Calculated properties

| formula | case | method | remark | result |
|---|---|---|---|---|
| Si$_{3}$Ge (space group P-4m2) in which C replaces 2.08% of the Ge atoms (2.5×10²⁰ cm⁻³) | atomically ordered alloy, neutral dopants on a regular lattice, r2SCAN cell of the dopant-free crystal, SOC off | r²SCAN | not checked against measurements | free carriers per dopant in the host bands 0.00 |
| hydrogenated a-Si containing 10 atomic percent hydrogen (represented by H$_{12}$Si$_{108}$) | one N2 molecule, min.-energy site, 1 cell, d(center–nearest atom) = 2.48 Å in pristine glass, min. contact d(N···H) = 2.52 Å | r2SCAN+rVV10 | not checked against measurements; a learned potential made the glass; for the intact gas, which may also react with the glass | dissolution energy (referenced to the free gas, negative if favorable) -0.15 eV; solution-energy zero-point correction ΔE$_{ZPE}$ 0.03 eV |
| amorphous SiO$_{2}$ surface with an OH density of 4.1 nm⁻² | reaction O-H* + Hf(NMe2)4 → O-Hf(NMe2)3* + HNMe2 (Hf(NMe2)4 = tetrakis(dimethylamido)hafnium) at a full inhibitor layer of tris(dimethylamino)(methyl)silane (bound by SiMe(NMe2)3 + H* → SiC5H15N2* + C2H7N; 1.4 per nm²), less one molecule per cell,, in-plane cell area 1.45 nm², pressure of the gas 10 Pa | transition-state theory on optB88-vdW//r2SCAN+rVV10 | not checked against measurements; an upper limit; one patch of a glass that a learned potential made; other bonds change too; the slab has a lower form; with estimated vibrations | −k$_{B}$ d ln k$_{des}$/d(1/T) of the gaseous product at 250 °C 0.69 eV; 250 °C desorption rate constant of the gaseous product, as log10(k/s⁻¹) 10.2 |
| V_N defect in the interface region of Si$_{2}$N$_{2}$O on Si(001) | depth 0.4 Å in Si (interface 2), site coordinated by 3 Si | r²SCAN | one site in one model; one charge is only metastable; the same calculation in HSE06 missed its lab check | Fermi energy relative to the Si VBM at which charge states +1 and 0 are equally stable 1.02 eV; Fermi energy relative to the Si VBM at which charge states +1 and -1 are equally stable 0.91 eV; Fermi energy relative to the Si VBM at which charge states 0 and -1 are equally stable 0.80 eV |
| free-standing defect-free h-BN monolayer with one Na adatom, at 2% biaxial tensile strain | initial adsorption site, periodic layer of 72 atoms per supercell | r2SCAN+rVV10 | - | energy of the highest occupied state referenced to the atom-side vacuum level -3.10 eV; lowest unoccupied level relative to vacuum on the atom side -1.89 eV |
| surface-hydroxylated alpha-Al$_{2}$O$_{3}$(0001) with bridged OH groups at an areal density of 15.3 nm⁻² | ordered monolayer of the aminosilane C6H17NSi (O-H* + R-SiMe2(NMe2) → O-SiMe2R* + HNMe2, R = ethyl), 2-molecule cell, 2.56 molecules/nm² | optB88-vdW on rev-vdW-DF2 geometries | not checked against measurements | reaction energy per molecule relative to the uncoated surface and gas-phase molecules (negative = favorable) -0.76 eV |
| β-Si3N4(0001) with 6.0 OH and 6.0 NH per nm² | etch step (*N)2(*NH)Si(OH) + HF(g) → (*N)(*NH)SiF(OH) + *NH (HF breaking the Si-N back bond (to *N)), 1.50 nm² cell | r2SCAN+rVV10 | the surface is metastable, as it has a lower form | zero-point energy term ΔZPE in the reaction barrier from the adsorbed state -0.01 eV; ΔZPE (separated reactants → TS) 0.07 eV; vibrational zero-point correction to ΔE$_{ads}$ of the unreacted molecule 0.08 eV; ΔZPE of reaction, from isolated reactants to product 0.11 eV |
| reaction SF$_{5}$Br(g) + e⁻ → SF$_{5}$⁺(g) + Br(g) + 2e⁻ | - | PBE0-D3(BJ)//ωB97X-D3(BJ) | not checked against measurements | thermochemical onset at 0 K 11.54 eV |
| ZrO$_{2}$:(La,F) in the polar Pca2₁ phase, 3.12% cation-site La and 1.56% anion-site F | stress-free, one Zr$_{31}$LaO$_{63}$F SQS, homogeneous ferroelectric reversal, oxygen shifting across the cation planes via the Pbcm phase | r2SCAN+rVV10 | this method missed its lab check; real films switch at far lower fields | intrinsic E$_{c}$ from the steepest slope of the path (forward) 13.3 MV/cm; intrinsic E$_{c}$ from the steepest slope of the path (backward) 13.3 MV/cm |
| adsorbed CH$_{3}$CCHC(CH$_{3}$)O on Al/Ir-terminated IrAl(110) | - | optB88-vdW//rev-vdW-DF2 | the same calculation in rev-vdW-DF2 missed its lab check | E$_{form}$ (ref. CH$_{4}$(g), H$_{2}$O(g), H$_{2}$(g)) 3.97 eV |
| Pca2_1 ZrO$_{2}$:Sn with 6.25% Sn on the cation sublattice and 1.56% uncompensated O vacancies on the O sublattice | 0 GPa, one Zr$_{30}$Sn$_{2}$O$_{63}$ quasirandom supercell, spatially uniform +P to −P switching, tetragonal pathway | HSE06 on r2SCAN+rVV10 geometries | - | calculated energy band gap (at the transition state) 3.69 eV |
| low-density amorphous InGaZnO$_{4}$ (4.75 g/cm³) | Zn atom (with a share of the trapped electrons; neighbours O at 1.91 Å; nearest metal Zn at 2.35 Å; 4.54 Å from the defect) at an O vacancy holding one H (charge -1; as H on metal; the missing O was bonded to 1 In, 2 Ga and 1 Zn; nearest metals Ga at 1.9 Å, Ga at 2.2 Å, In at 2.3 Å, Ga at 2.9 Å and Zn at 3.0 Å) | HSE06 on r2SCAN geometries | such values missed their lab check; a learned potential made the glass; metals trap two of the electrons, and in HSE06 such forms are almost never as stable as charge +1 | ⁶⁷Zn quadrupole coupling constant (C_Q) -49.5 MHz; η$_{Q}$ 0.09 |